DFT results

Formula; Symmetry; Case; Functional; Remark; Midgap formation energy [eV]
ordered CdTe0.5Se0.25S0.25; No. 121; Li-for-Cd substitution (Li_Cd), at the defect's most favorable μ limit; r²SCAN+rVV10 with HSE06 band edges; -; 0.51
silver ditungstate; No. 2; vacant O site (Va_O), Wyckoff position 2i (0.17, 0.51, 0.7), chemical potentials set by the decomposition products; r²SCAN with HSE06 band edges; further charges may be stable; 2.49
CuBSe2; No. 33; vacant Se site (Va_Se), 4a site, fractional coordinates 0.11, 0.14, 0.61, growth limit where the defect forms most readily; r²SCAN with HSE06 band edges; further charges may be stable; 1.64
Cs2O2; Immm; interstitial H, in the growth that favours it most; r²SCAN+rVV10 with HSE06 band edges; further charges may be stable; 0.41
1T-titanium disulfide; -; interstitial S (S_i), at the defect's most favorable μ limit; r²SCAN+rVV10 with HSE06 band edges; further charges may be stable; 1.30
CaAgSbTe3; P21/m; Sb on Ca's site, in the growth that favours it most; r²SCAN+rVV10 with HSE06 band edges; -; 0.33
chalcopyrite copper indium diselenide; No. 122; In on the Se site (In_Se), at the defect's most favorable μ limit; r²SCAN with HSE06 band edges; -; 1.76
Cu2CdSnTe2S2; Fmm2; Sb on Sn's site, in the growth that favours it most; r²SCAN+rVV10 with HSE06 band edges; -; 0.83
α-aluminum arsenate; -; Mo-for-As substitution (Mo_As), at the defect's most favorable μ limit; r²SCAN with HSE06 band edges; -; 0.53
Ba2BiInS5; No. 36; In on the Bi site (In_Bi), at the defect's most favorable μ limit; r²SCAN+rVV10 with HSE06 band edges; further charges may be stable; 0.22
CuNbO3; No. 14; vacant Cu site (Va_Cu), at the defect's most favorable μ limit; r²SCAN with HSE06 band edges; further charges may be stable; -0.21
Ba2Bi2O7; Imma; interstitial O, in equilibrium with the phases into which the crystal would decompose; r²SCAN with HSE06 band edges; -; 0.46